{"compound": "elementary step cyclo[CH(O)CH2CH2CHCHCH2CH2CH]* → 1,5-COD* + O* over Ru(0001)", "system": "cod: 1,5-cyclooctadiene", "method": "RPBE//rev-vdW-DF2", "forward barrier E_a,fwd, referenced to the adsorbed reactant [eV]": 0.74}
{"compound": "monoclinic HfO2", "space_group": "P21/c", "system": "interstitial Mo, net spin 1 μB at charge +5 and 2 μB at charge +4", "method": "r2SCAN", "remark": "the spin is unsure; an unsure charge correction; such energies were too low in their lab check", "vertical luminescence energy for conduction-band electron capture, initial defect charge +5 [eV]": 2.99}
{"compound": "pristine (100) surface of TiN", "system": "bis(ethylcyclopentadienyl)ruthenium adsorbed on a full inhibitor layer of trimethoxy(phenyl)silane (bound by SiPh(OMe)3 → SiC8H11O2* + CH3O*; 1.1 per nm²), 1.78 nm² cell", "method": "transition-state theory on optB88-vdW//r2SCAN+rVV10", "remark": "not checked against measurements; with estimated vibrations", "Arrhenius activation energy of molecular desorption at 250 °C [eV]": 1.07, "log10 of the molecular desorption rate constant in s⁻¹ at 150 °C": 5.5, "log10 of the molecular desorption rate constant in s⁻¹ at 250 °C": 8.0, "log10 of the molecular desorption rate constant in s⁻¹ at 350 °C": 9.6}
{"compound": "orthorhombic TiSi", "space_group": "Pnma, No. 62", "system": "suspended 0.42 nm diameter [100]-oriented nanowire, 6 atoms per repeat, as Ti3Si3", "method": "r2SCAN", "remark": "not checked against measurements; partly reconstructed from the ideal cut; magnetic here, unlike the bulk, perhaps spuriously", "energy ΔE above the bulk crystalline phase (T = 0 K) [eV/atom]": 2.083, "(E − E_bulk)/A at 0 K (A the nominal surface area) [J/m²]": 2.35}
{"compound": "gaseous GeH(NMe2)⁻", "system": "doublet, anion of: (dimethylamido)hydridogermanium", "method": "ωB97X-D3(BJ)", "ZPVE [eV]": 2.365}
{"compound": "amorphous 1:1:2 indium-gallium-zinc oxide", "system": "O atom (bonded to 1 Ga and 2 Zn; 3.55 Å from the defect) at an O vacancy holding one H (charge -1; as H on metal; the missing O was bonded to 1 In and 2 Zn; nearest metals Zn at 1.6 Å, Zn at 1.9 Å, In at 2.0 Å, Zn at 3.0 Å and Zn at 3.1 Å)", "method": "r2SCAN", "remark": "such values missed their lab check; a learned potential made the glass; it may ionize in a larger cell; metals trap two of the electrons, and in HSE06 such forms are almost never as stable as charge +1; the sign means little, as η is near 1", "¹⁷O quadrupolar coupling constant C_Q [MHz]": -4.19, "electric field gradient asymmetry parameter": 0.95}
{"compound": "amorphous phase of InGaZnO4 (3 K/ps quench)", "system": "H atom (of a hydroxyl; nearest O at 0.984 and 1.84 Å; its O has Zn at 1.97 Å (which has 4 O), Zn at 2.05 Å (4 O), In at 2.22 Å (5 O)) at an O vacancy holding two H (charge +2; as one H on metal and a hydroxyl; the missing O was bonded to 3 Ga; nearest metals Ga at 1.6 Å, Ga at 2.1 Å, Ga at 2.7 Å, Ga at 2.9 Å and In at 3.4 Å)", "method": "HSE06 on r2SCAN geometries", "remark": "such values missed their lab check, which had only other elements; a learned potential made the glass; includes a lasting rearrangement of the glass", "²H quadrupolar coupling constant (C_Q) [MHz]": 0.241, "electric field gradient asymmetry parameter": 0.01}
{"compound": "Ta(N(CH3)2)3(NH) adsorbed on N-terminated ε-TaN(10-11)", "method": "RPBE//rev-vdW-DF2", "remark": "the same calculation in rev-vdW-DF2 missed its lab check", "formation energy referenced to solid Ta and gas-phase CH4, NH3 and H2 [eV]": 3.89}
{"compound": "CH2C(O)CHC(CH2)O on a NiSi(010) surface terminated by both Ni and Si atoms (indexed with b < a < c)", "method": "rev-vdW-DF2", "remark": "this method missed its lab check", "formation energy referenced to gas-phase CH4, H2O and H2 [eV]": 3.46}
{"compound": "gaseous TiHF3⁻", "system": "doublet, anion of: trifluorohydridotitanium", "method": "ωB97X-D3(BJ)", "lowest Hirshfeld spin population (N_α − N_β) on one F atom": 0.01, "maximum Hirshfeld net spin (α − β) at any one fluorine centre": 0.04}
{"compound": "aqueous InCl2(H2O)-AsH2 + HBr reaction (In–As cleavage, InAs cluster model)", "system": "3 further explicit waters, etchant at 1 mol/L, its parts already together, a path on which the metal first binds the new group", "method": "ωB97M-V/SMD//B3LYP-D4", "remark": "this method missed its lab check; includes the metal's uptake of water; the metal may hold too few waters", "reactant complex (RC) electronic energy relative to infinitely separated reactants [kJ/mol]": -46.0, "TS1 electronic energy relative to the free reactants (In-Br bond forms) [kJ/mol]": -38.2, "electronic energy of intermediate I1 (bond retained, non-aqua ligand newly attached to the metal) measured from the separated-reactant limit [kJ/mol]": -72.0, "electronic energy of the second transition state (hydrogen transfer) with respect to the isolated reactants [kJ/mol]": -10.8, "electronic energy, with respect to the isolated reactants, of the second intermediate with the bond unbroken and a new group other than H2O bound to the metal centre [kJ/mol]": -64.9, "relative electronic energy of TS3 (In-As scission, separated reactants set to zero) [kJ/mol]": -49.2}
{"compound": "CCH2OH on Ir(111)", "method": "optB88-vdW//rev-vdW-DF2", "remark": "the same calculation in rev-vdW-DF2 missed its lab check", "formation energy referenced to gas-phase CH4, H2O and H2 [eV]": 1.63}